Computed values

- CaPd2As2 in I4/mmm, (105) surface: r²SCAN surface energy 0.70 J/m2
- V2In2O7 in Fd-3m, no. 227, (111) slab: r²SCAN surface energy 0.80 J/m2
- SnZr4B2N2 in P-6m2, no. 187, (10-11) slab: r²SCAN surface energy 1.82 J/m2
- MgBeO2 in I-42d, (110) surface: r²SCAN surface energy 1.37 J/m2
- Al9Cu2Y3 in Immm, no. 71, (100) slab: r²SCAN surface energy 1.29 J/m2
- Lu2Si2O7 in P4_32_12, no. 96, (001) slab: r²SCAN surface energy 1.26 J/m2
- ZrSm2PbO7 in P-4m2, no. 115, (100) slab: r²SCAN surface energy 1.29 J/m2
- ordered In0.5Al0.5Se in Pnma, no. 62, (001) slab: r2SCAN+rVV10 surface energy 0.19 J/m2
- Cd3Mg4Se2S5 in I-4m2, no. 119, (001) slab: r²SCAN surface energy 0.51 J/m2
- FeAs2O4 in P4_2/mbc, no. 135, (100) slab: r2SCAN+U+rVV10 surface energy 0.61 J/m2
- famatinite Cu3SbS4 in I-42m, no. 121, (110) slab: r²SCAN surface energy 0.34 J/m2
- AlNiO2 in R-3m, no. 166, (01-12) slab, treated as non-magnetic: LDA surface energy 1.34 J/m2
- IrPt3Si2 in P-4m2, (101) surface: r²SCAN surface energy 1.85 J/m2
- OsPt3Si2 in P-4m2, (201) surface: r²SCAN surface energy 2.02 J/m2
- AlCdSiP3 in P2_1, no. 4, (102) slab: r2SCAN+rVV10 surface energy 0.90 J/m2
- In2Ge2O7 in Fd-3m, (110) surface: r2SCAN+rVV10 (remark: may be polar) surface energy 1.90 J/m2
- Hf2Ge8TaMoF32 in P-1, (011) surface: r2SCAN+rVV10 surface energy 0.23 J/m2
- Re3B4 in P6_3/mmc, no. 194, (10-11) slab: GGA-PBEsol surface energy 3.76 J/m2
- Co8Fe3Si5 in Pm-3m, no. 221, (111) slab: r²SCAN surface energy 2.47 J/m2
- Nb2Tl2O7 pyrochlore, (210) slab: r2SCAN+rVV10 (remark: perhaps lowered by a distortion) surface energy 0.94 J/m2
- Hf2N2Te in P-3m1, (10-12) surface: r2SCAN+rVV10 surface energy 1.07 J/m2
- Sn7Ge24TcTe32 in R3m, no. 160, (0001) slab: r2SCAN+rVV10 (remark: may be polar) surface energy 0.38 J/m2
- MoTa6PdLa8O32 in P1, no. 1, (001) slab: r²SCAN (remark: may be polar) surface energy 1.13 J/m2
- β-Li3N in P63/mmc, (0001) surface: r²SCAN surface energy 0.77 J/m2